Computed values

At the r2SCAN+rVV10 level, initially bare wurtzite ZnO(101̄0) after replacing 0.7 O per nm² by 2 Br apiece (1.34 nm² supercell) (remark: from a provisional projection) shows a mean Br-Zn ICOHP (added Br bonded to 3 Zn) of -1.29 eV and a mean Br-Zn bond order ICOBI (added Br bonded to 3 Zn) of 0.21.